Computed values

## Nb₂Ta₂C₅ (Cm), under biaxial strain of +2.4% in the (001) plane, other dimensions fixed
DFT-PBEsol results
density of states within about 0.2 eV of the Fermi level: 0.419 states/eV per atom
energy relative to the unstrained cell: 25.05 meV/atom
mean in-plane stress, positive in tension: 14.15 GPa

## PbGeSi (P3̄m1), under biaxial strain of +1.2% in the (0001) plane
DFT-PBEsol results
density of states within about 0.2 eV of the Fermi level: 0.513 states/eV per atom
mean in-plane stress, positive in tension: 0.762 GPa

## Mn₂NbTi (P4/mmm)
MGGAC results
density of states within about 0.2 eV of the Fermi level: 0.556 states/eV per atom
spin polarisation near the Fermi level: -47.22 %
largest spin moment on one atom: 0.646 μB

## SnInCu₂ (Pmc2₁)
DFT (r2SCAN) results
remark: doubtful
density of states within about 0.2 eV of the Fermi level: 0.326 states/eV per atom

## CaF2-type FeSi₂, shear strain of +3% between the [110] and [001] directions
hybrid DFT (HSE06) results
density of states within about 0.2 eV of the Fermi level: 0.573 states/eV per atom
mean Fermi velocity: 6.807 10⁵ m/s

## TaCaO₂ (C2/m)
DFT-PBEsol results
remark: doubtful: it relaxed to a cell whose proportions differ from the given one's by over 8%
density of states within about 0.2 eV of the Fermi level: 0.269 states/eV per atom
mean Fermi velocity: 6.432 10⁵ m/s

## AlZrHf₅As₂ (Amm2)
r²SCAN+SOC results
density of states within about 0.2 eV of the Fermi level: 0.261 states/eV per atom

## WHfS₂Se₂ (P3̄m1)
hybrid DFT (HSE06) results
density of states within about 0.2 eV of the Fermi level: 0.218 states/eV per atom

## RuU₂C₂ (I4/mmm)
DFT-PBEsol results
density of states within about 0.2 eV of the Fermi level: 1.559 states/eV per atom
spin polarisation near the Fermi level: 10.49 %
elastic constant C11: 290.5 GPa
elastic constant C12: 194.0 GPa
elastic constant C13: 105.5 GPa
elastic constant C33: 409.6 GPa

## ZnAuPtPd (I4/mmm)
hybrid DFT (HSE06) results
density of states within about 0.2 eV of the Fermi level: 0.232 states/eV per atom

## W₂S₃ (P2₁/m)
GFN1-xTB (tight binding) results
density of states within about 0.2 eV of the Fermi level: 0.287 states/eV per atom

## SnMoS₂Te₂ (P3̄m1), using the ZrSnS₂Te₂ cell parameters
rev-vdW-DF2 results
remark: doubtful
density of states within about 0.2 eV of the Fermi level: 0.721 states/eV per atom

## AlRu₄Nb₃ (R3̄m), using the Nb₃Ru₄In cell parameters
WC results
remark: doubtful: the average over energy may be far from the value at the Fermi level itself, and can even change the other way
density of states within about 0.2 eV of the Fermi level: 1.014 states/eV per atom

## Ag₃CuLaSi₂ (Amm2), under biaxial strain of +3% in the (001) plane
DFT-PBEsol results
density of states within about 0.2 eV of the Fermi level: 0.348 states/eV per atom
mean in-plane stress, positive in tension: 3.182 GPa

## Sn₆Au₃Pd (P3m1), under biaxial strain of -2.4% in the (0001) plane
DFT-PBEsol results
remark: doubtful: the average over energy may be far from the value at the Fermi level itself, and can even change the other way
density of states within about 0.2 eV of the Fermi level: 0.425 states/eV per atom

## GaIn₂P₂As (Immm)
DFT-PBEsol results
density of states within about 0.2 eV of the Fermi level: 0.517 states/eV per atom
shear modulus (Hill average): 33.22 GPa
Young's modulus (Hill average): 87.98 GPa
Poisson's ratio (Hill average): 0.324
longitudinal speed of sound in a polycrystal: 4.570 km/s
transverse speed of sound in a polycrystal: 2.331 km/s